First-principles data

Task: estimate the r²SCAN result for La12OCl34 (P-1).
Answer: shear elastic modulus 16 GPa and E 42 GPa

Task: estimate the r²SCAN result for TaMgYSrO6 (P21).
Answer: total magnetic moment per atom 0.00 μB per atom